r2SCAN predicts that orthorhombic CmRhIr (Imma) has a formation enthalpy with spin-orbit coupling of -0.762 eV/atom and a total DOS at the Fermi energy calculated with SOC of 0.58 per eV per atom.
r2SCAN gives CeCm2O6 (P-3m1) a formation enthalpy with spin-orbit coupling of -3.290 eV/atom and a total DOS at the Fermi energy calculated with SOC of 0.39 per eV per atom.